Computed values

compound; space group; case; method; 3rd-order/2nd-order force ratio in percent for thermal displacements with classical statistics; four-phonon share of heat-carrying phonon scattering in per cent; percentage contribution of tunneling to thermal conductivity
lithium erbium tetraphosphate (LiErP4O12); #15; temperature: 300 K; r2SCAN; 13; 12; 14